HgZn2Se3 (Cc, no. 9) by DFT-HSE06 -> computed bandgap energy 1.39 eV
SrNi4O8 (R-3m) by r²SCAN+DMFT at 600 K with no U on the anions, paramagnetic, at long wavelengths -> DMFT refractive index n in the long-wavelength limit 2.981
Hf5Ge3 (I4/mcm, no. 140), (101)-oriented surface by DFT-r2SCAN -> E_vac − EF 3.72 eV
Cd2SiTe4 (I-42m, no. 121), (101)-oriented surface by r²SCAN+rVV10 -> surface energy σ 0.33 J m⁻²
Ge3Te4 (R-3m, no. 166) by Boltzmann equation in r²SCAN+rVV10 -> wave-like tunneling fraction of the lattice thermal conductivity at 300 K from the Boltzmann transport equation with r2SCAN 9.00 %, mean fractional phonon linewidth ⟨Γ/ω⟩ at T = 300 K from r²SCAN 2.6 %
Ni2HfSb (P63/mmc), (10-12) surface, no spin by DFT-r2SCAN -> surface energy σ 1.64 J m⁻²
praseodymium orthogallate (PrGaO3) (Pnma, no. 62) by DFT-r2SCAN -> shear modulus 90 GPa, elastic modulus 231 GPa
ScHf2NbCo8 (R3m, no. 160), (10-14)-oriented surface by DFT-r2SCAN -> surface energy σ 2.47 J m⁻²
inverse spinel magnesium orthostannate (Imma, no. 74) by DFT-HSE06 -> κL along the highest-κL direction (BTE, HSE06, 300 K) 28.16 W/(m·K)
Tl2BeCl4 (P21/m) by HSE06 with spin-orbit coupling where it matters, over all directions -> electron effective mass m* 0.63 m_0
SrMnO2Br (Cmcm, no. 63) by r²SCAN+U -> magnetic moment 0.00 μ_B/atom
CoRhAs (Pnma, no. 62), (210)-oriented surface by DFT-r2SCAN -> surface energy σ 1.13 J m⁻²
Ga2TeS2 (I41md, no. 109) by r²SCAN with independent particles and HSE06's gap, at 589 nm -> Δn at 589 nm (for hν < direct Eg) 0.009, refractive index at 589 nm (for photon energies below the direct gap) 2.61
CuAl5S8 (F-43m) by strained cells' stresses (r²SCAN) -> P-wave modulus (AMSET input) 165 GPa
Y11Mg9Ni4 (Cmmm, no. 65) by r²SCAN, Reuss's bound at 300 K -> r2SCAN-calculated K_Reuss at 300 K 48.7 GPa
yttrium monocarbide (YC) (C2/m, no. 12) by DFT-r2SCAN -> line resistivity at 8 nm linewidth and 300 K (square cross-section, r2SCAN with any spin-orbit coupling correction) 59.4 uOhm cm, Drude relaxation time at 300 K (r2SCAN, with any spin-orbit correction) 8.7 fs, r2SCAN Ziman electron-phonon resistivity at 77 K, SOC-corrected where applicable 8.14 uOhm cm, Drude plasma frequency from r2SCAN, SOC-corrected where applicable 3.05 eV, d ln ρe-ph/dT at T = 300 K (r2SCAN, SOC-corrected where applicable) 0.405 % per K, electrical resistivity anisotropy ratio (max/min) 2.03